Calculated properties

amorphous HfO2 surface with an OH density of 6.7 nm⁻², reaction O-H* + LaCp3 → O-La(C5H5)2* + CpH (LaCp3 = tris(cyclopentadienyl)lanthanum) at a full inhibitor layer of (dimethylamino)trimethylsilane (bound by SiMe3(NMe2) + H* → SiC3H9* + C2H7N; 2.5 per nm²), A = 1.19 nm², P = 10 Pa
functional: transition-state theory on r²SCAN+rVV10
remark: not checked against measurements; one patch of a glass that a learned potential made; with estimated vibrations
base-10 logarithm of the per-site net rate in s⁻¹ at 150 °C, assuming no competing reactions: -13.7
base-10 logarithm of the per-site net rate in s⁻¹ at 250 °C, assuming no competing reactions: -11.5
base-10 logarithm of the per-site net rate in s⁻¹ at 350 °C, assuming no competing reactions: -10.0

Cu(111) (clean surface), reaction [C4H9S]* + SiH2(NEt2)2 → NEt2* + [C4H9S]SiH2(NEt2) (SiH2(NEt2)2 = bis(diethylamino)silane) at a full inhibitor layer of butanethiol (bound by BuSH → C4H9S* + ½ H2; 6.1 per nm²), surface cell area 1.48 nm²
functional: rev-vdW-DF2//r²SCAN+rVV10
remark: not checked against measurements; a surface atom is drawn up, over an unknown barrier; from a constrained structure, not a true saddle
ΔE_TS (vs. separated reactants): 2.79 eV
activation barrier from the adsorbed state: 3.23 eV

clean TiN (100) facet, reaction [C4H9S]* + GaMe3 → Me* + [C4H9S]GaMe2 (GaMe3 = trimethylgallium) at a full inhibitor layer of butanethiol (bound by BuSH → C4H9S* + ½ H2; 5.6 per nm²), A = 1.78 nm², P = 10 Pa
functional: transition-state theory on rev-vdW-DF2//r²SCAN+rVV10
remark: not checked against measurements; from a constrained structure, not a true saddle; in the adsorbed product the ligand only bridges to the surface; its electronic state is in doubt; the products lie above the transition state; the reference layer relaxed to a lower form; the separated products may be too high; the top may be a constrained point on the way into the layer; with estimated vibrations
base-10 logarithm of the per-site net rate in s⁻¹ at 150 °C, assuming no competing reactions: -23.3
base-10 logarithm of the per-site net rate in s⁻¹ at 250 °C, assuming no competing reactions: -19.1
base-10 logarithm of the per-site net rate in s⁻¹ at 350 °C, assuming no competing reactions: -16.2

amorphous SiO2 surface with an OH density of 4.1 nm⁻², reaction O-H* + RuCpEt(CO)2 → O-Ru(C5H5)(CO)2* + C2H6 (RuCpEt(CO)2 = dicarbonyl(cyclopentadienyl)(ethyl)ruthenium) at a full inhibitor layer of bis(dimethylamino)dimethylsilane (bound by SiMe2(NMe2)2 + H* → SiC4H12N* + C2H7N; 2.1 per nm²), A = 1.45 nm², P = 10 Pa
functional: transition-state theory on ωB97M-V//r²SCAN+rVV10
remark: not checked against measurements; a structure isn't fully relaxed; from a constrained structure, not a true saddle; one patch of a glass that a learned potential made; the final products' energy is unknown; the slab has a lower form; with estimated vibrations
base-10 logarithm of the per-site net rate in s⁻¹ at 150 °C, assuming no competing reactions: -34.7
base-10 logarithm of the per-site net rate in s⁻¹ at 250 °C, assuming no competing reactions: -28.3
base-10 logarithm of the per-site net rate in s⁻¹ at 350 °C, assuming no competing reactions: -23.9

bare Ru(0001), reaction TiI4 → TiI3* + I* at a full inhibitor layer of aniline (bound by aniline → C6H6N* + ½ H2; 1.9 per nm²), less one molecule per cell,, 1.57 nm² cell
functional: rev-vdW-DF2//r²SCAN+rVV10
remark: not checked against measurements; an unconfirmed saddle; other bonds change too
ΔE_TS (vs. separated reactants): -5.14 eV

amorphous Si3N4 surface with 4.3 NH2 nm⁻² and 4.3 NH nm⁻², tricarbonyl(trimethylenemethane)ruthenium adsorbed on a full inhibitor layer of 1,2-ethanedithiol (bound by ethanedithiol + NH2* → C2H5S2* + NH3; 3.4 per nm²), less one molecule per cell,, surface cell area 1.16 nm²
functional: transition-state theory on HSE06-D3(BJ)//r²SCAN+rVV10
remark: not checked against measurements; one patch of a glass that a learned potential made; the reference layer relaxed to a lower form; the slab has a lower form; with estimated vibrations
activation energy for molecular desorption from the Arrhenius equation at 250 °C: 0.72 eV
log10 k_des (k_des in s⁻¹) for desorption of the intact molecule at 150 °C: 8.9
log10 k_des (k_des in s⁻¹) for desorption of the intact molecule at 250 °C: 10.6
log10 k_des (k_des in s⁻¹) for desorption of the intact molecule at 350 °C: 11.7

W native oxide, modeled as a-WO3 with 4.1 OH/nm², reaction C2H5O* + H2O → EtOH + OH* at a full inhibitor layer of ethanol (bound by EtOH + OH* → C2H5O* + H2O; 3.4 per nm²), surface cell area 1.46 nm²
functional: HSE06-D3(BJ)//r²SCAN+rVV10
remark: r2SCAN+rVV10 missed its lab check on layers' densities and losses; a lower path may exist; one patch of a glass that a learned potential made
activation barrier from the adsorbed state: 1.76 eV
ΔE_TS (vs. separated reactants): 1.27 eV

silicon (100)-(2×1) surface in which every dimer carries one NH2 group and one hydrogen atom (NH2 always on the same side of the row), tricarbonyl(trimethylenemethane)ruthenium adsorbed, surface cell area 1.18 nm²
functional: transition-state theory on ωB97M-V//r²SCAN+rVV10
remark: not checked against measurements
log10 k_des (k_des in s⁻¹) for desorption of the intact molecule at 150 °C: 11.9
log10 k_des (k_des in s⁻¹) for desorption of the intact molecule at 250 °C: 12.9

bare Mo(110), MoO2Cl2 adsorbed on a full inhibitor layer of (dimethylamino)dimethyl(octyl)silane (bound by SiMe2(nOct)(NMe2) → SiC12H28N* + ½ H2; 2.6 per nm²), 1.54 nm² cell
functional: transition-state theory on optB88-vdW//r²SCAN+rVV10
remark: not checked against measurements; the adsorbed precursor is ionized, so this holds only at about one per cell; with estimated vibrations
activation energy for molecular desorption from the Arrhenius equation at 400 °C: 1.31 eV
log10 k_des (k_des in s⁻¹) for desorption of the intact molecule at 250 °C: 3.7
log10 k_des (k_des in s⁻¹) for desorption of the intact molecule at 400 °C: 6.6
log10 k_des (k_des in s⁻¹) for desorption of the intact molecule at 550 °C: 8.4

amorphous Al2O3 with 7.2 F per nm², (1-ethyl-1,4-cyclohexadiene)(ethylbenzene)ruthenium adsorbed, 1.11 nm² cell
functional: r²SCAN+rVV10
remark: one patch of a glass that a learned potential made; the slab has a lower form
shortest C–Al distance between the molecule and the surface (C in the molecule, Al in the surface): 2.07 Å
maximum relative elongation of the molecule's Ru–C bonds on adsorption: 5 %
q_Bader of the adsorbed molecule: 0.10 e

Co(0001) (clean surface), dicarbonyl(cyclopentadienyl)cobalt adsorbed on a full inhibitor layer of aniline (bound by aniline → C6H6N* + ½ H2; 2.0 per nm²), A = 1.47 nm², P = 10 Pa
functional: transition-state theory on r²SCAN+rVV10
remark: not checked against measurements; the inhibitors move aside, over an unknown barrier; with estimated vibrations
log10 of the fractional coverage of physisorbed or chemisorbed intact molecules in equilibrium with the gas at 250 °C, not counting reactions: -6.4

W(110) (clean surface), reaction Hf(NMe2)4 → C8H23HfN4* + H* (by C-H scission; Hf(NMe2)4 = tetrakis(dimethylamido)hafnium) at a full inhibitor layer of CF3C2H4SH (bound by CF3C2H4SH → C3H4SF3* + ½ H2; 6.1 per nm²), surface cell area 1.48 nm²
functional: rev-vdW-DF2//r²SCAN+rVV10
remark: not checked against measurements; from a constrained structure, not a true saddle
ΔE_TS (vs. separated reactants): 7.85 eV
activation barrier from the adsorbed state: 8.35 eV
ΔE_TS = E_TS(with inhibitor) − E_TS(without inhibitor), best site on each surface: 10.89 eV

amorphous MoO3 surface bearing 4.1 OH groups per square nanometer, a model of the native oxide on Mo metal, reaction Ru(EtCp)2 → C14H17Ru* + H* (by C-H scission; Ru(EtCp)2 = bis(ethylcyclopentadienyl)ruthenium) at a full inhibitor layer of (dimethylamino)trimethylsilane (bound by SiMe3(NMe2) + H* → SiC3H9* + C2H7N; 2.7 per nm²), less one molecule per cell,, surface cell area 1.46 nm²
functional: r²SCAN+rVV10
remark: not checked against measurements; a lower path may exist; a surface atom is drawn up, over an unknown barrier; from a constrained structure, not a true saddle; one patch of a glass that a learned potential made
ΔE_TS (vs. separated reactants): 0.04 eV
activation barrier from the adsorbed state: 1.16 eV
ΔE_TS = E_TS(with inhibitor) − E_TS(without inhibitor), best site on each surface: -0.02 eV

GaN(0001) slab in which three of every four top gallium atoms carry OH and the fourth carries H2O, reaction O-H* + MoO2Cl2 → O-MoO2Cl* + HCl, A = 1.05 nm², P = 10 Pa
functional: transition-state theory on HSE06-D3(BJ)//r²SCAN+rVV10
remark: r2SCAN+rVV10 missed its lab check on sticking probabilities; a lower path may exist; includes a rearrangement of the surface; other bonds change too; the polar slab has an unscreened field; the slab has a lower form
k_B T² d ln k/dT for the reaction from the adsorbed state at 250 °C: 0.98 eV
log10(k/s⁻¹) from the adsorbed state at 250 °C: 3.2

θ-TaN(0001) with a complete NH layer occupying the sites of the next N layer, reaction N-H* + Hf(NMe2)4 → N-Hf(NMe2)3* + HNMe2 (Hf(NMe2)4 = tetrakis(dimethylamido)hafnium), A = 0.89 nm², P = 10 Pa
functional: transition-state theory on optB88-vdW//r²SCAN+rVV10
remark: r2SCAN+rVV10 missed its lab check on sticking probabilities; crowded by its periodic images; its electronic state is in doubt
log10 of the reactive uptake coefficient at 250 °C: -9.6